Simulation summary

Calculations on LaPbO$_2$Br [I4mm] with r²SCAN yield a lattice constant a of 4.102 Å, a lattice constant c of 13.28 Å, a density of 6.809 g/cm³, a mean distance to the nearest neighbour of 2.564 Å, a shortest distance from Pb to its first shell of neighbours of 2.377 Å and a longest distance from Pb to its first shell of neighbours of 2.377 Å. Calculations on ScZr$_4$Tl [Cmmm] with HSE yield a bulk modulus of 83 GPa.